{"formula": "Ge6Pr2Zn3", "sg": "Cmcm", "xc": "the free ion's multiplets", "theoretical free-ion effective moment per f ion at 300 K [μ_B]": 3.6}
{"formula": "Al9Nd2Rh3", "sg": "Cmcm", "xc": "the free ion's multiplets", "theoretical free-ion effective moment per f ion at 300 K [μ_B]": 3.7}